| formula | space group | method | result |
|---|---|---|---|
| NASICON-type RbSn2(PO4)3 | - | r²SCAN shifted to the HSE06 gap | RI at 589 nm (polarization ⊥ c) 1.65; n (E ∥ c, λ = 589 nm) 1.66 |
| CsTlMoBr6 | #163 | r²SCAN+U+rVV10 shifted to the HSE06 gap | RI at 589 nm (polarization ⊥ c) 1.98; n (E ∥ c, λ = 589 nm) 2.20 |
| Sr2GaAsTe5 | #36 | r²SCAN+rVV10 shifted to the HSE06 gap | n (E ∥ a, λ = 589 nm) 6.15; n (E ∥ b, λ = 589 nm) 3.56; n (E ∥ c, λ = 589 nm) 5.24 |
| KNaCoO3 | #15 | r²SCAN+U shifted to the HSE06 gap | principal refractive index at 589 nm (27° from a) 2.10; n (E ∥ b, λ = 589 nm) 2.30; 589 nm refractive index for polarization 18° off the c-axis 2.59 |